AM05 predicts that a neutral nickel vacancy defect (VNi) in platinum nickel silicide PtNiSi2 (Pmc21, orthorhombic) (32-atom host supercell) has an electronic density of states near the Fermi level (within about 0.4 eV) of 0.268 states/eV per atom.